DFT results

Formula	Space group	Case	Method	Remark	Result
one magnesium atom substituting for silicon in the uppermost plane of the silicon-terminated (112) face of tetragonal MoSi2	-	-	rev-vdW-DF2	this method missed its lab check on pure metals	energy to replace one silicon atom with magnesium using the elemental solids as reservoirs -0.36 eV; energy change on moving the impurity to this site from an equivalent site 4.4 Å below the surface -1.74 eV
bare Ru(0001)	-	band of the symmetric C-H stretch of CH3 bonded to three Ru (one mode per cell) at the reacting site before the step Me* + H* → CH4 (earlier: CH4 dissociates at a bond to H), 1.0 nm² cell	PBEsol	not checked against measurements	IIR per cell (E ⊥ surface) 0.1 km/mol
F-covered Ir(111) (3.9 F atoms per nm² on the terrace)	-	etch step *IrF3 + *F → IrF4(g) (the Ir is an adatom, and takes F from the terrace), cell area 1.02 nm²	transition-state theory on rev-vdW-DF2//r2SCAN+rVV10	not checked against measurements; a higher saddle may lie on the way; a structure isn't fully relaxed; the products lie above the transition state	log10(k [s⁻¹]) of the activated step at 25 °C -0.9; log10(k [s⁻¹]) of the activated step at 250 °C 4.8; log10(k [s⁻¹]) of the activated step at 600 °C 7.9
GeAsSe	Pnna	Cl_i	r2SCAN+rVV10 with HSE06 band edges	a lower state may be missing	E_ZPL (hole capture, initial charge -1) 1.26 eV; structural relaxation energy after a defect of charge -1 captures a hole 0.51 eV; mean phonon energy Eph for capture of a hole by the -1 charge state 11 meV; lower bound on the HR factor for hole capture at charge -1 46.4; classical hole capture barrier (q = -1) 0.28 eV; emission linewidth at 300 K for hole capture by the -1 charge state 0.38 eV